amorphous SiO$_2$ surface bearing 4.1 OH groups per nm², reaction O-H* + HfCp(NMe2)3 → O-Hf(C5H5)(NMe2)2* + HNMe2 (HfCp(NMe2)3 = (cyclopentadienyl)tris(dimethylamido)hafnium) at a full inhibitor layer of 2,2,6,6-tetramethyl-3,5-heptanedione (enol) (bound by Hthd + OH* → C11H19O2* + H2O; 1.4 per nm²), less one molecule per cell,, 1.45 nm² cell, gas at 10 Pa by transition-state theory on rev-vdW-DF2//r2SCAN+rVV10 (remark: not checked against measurements; from a constrained structure, not a true saddle; one patch of a glass that a learned potential made; the slab has a lower form; with estimated vibrations) => log10 of the site-normalised net rate (s⁻¹) at 150 °C, parallel reactions not considered 3.2, log10 of the site-normalised net rate (s⁻¹) at 250 °C, parallel reactions not considered 1.7, log10 of the site-normalised net rate (s⁻¹) at 350 °C, parallel reactions not considered 0.6
initially clean amorphous InGaZnO$_4$ with 1.7 O atoms per nm² each replaced by 2 Cl, reaction O(surface) + 2 HCl(g) → 2 Cl(surface) + H2O(g), 1.16 nm² cell by rev-vdW-DF2//r2SCAN+rVV10 (remark: not checked against measurements; one patch of a glass that a learned potential made) => mean reaction energy between zero coverage and this coverage -2.53 eV, average ΔE of reaction over the coverage range from 0.9 per nm² to the present coverage -2.38 eV
first intermediate in the aqueous cleavage of the Si-Si bond of Si(OH)F2-SiH3 (a cluster model of silicon) by F⁻, 3 further explicit waters, etchant at 1 mol/L, associative path; at this point: adduct by ωB97M-V/SMD//B3LYP-D4 => Si-Si Wiberg bond order (bond to the leaving group) 0.88, q$_{IAO}$(central Si) 1.65 e, charge of the departing Si atom in the intrinsic atomic orbital basis 0.25 e
the reaction Cu(acac)2* + H* → Cu(acac)* + Hacac* on Cu(111), Hacac: acetylacetone (enol), acac: acetylacetonate by rev-vdW-DF2 (remark: this method missed its lab check; the saddle is only one stage's, and another may be higher; DFT didn't follow the whole path) => E$_{act}$ vs. separately adsorbed reactants 0.66 eV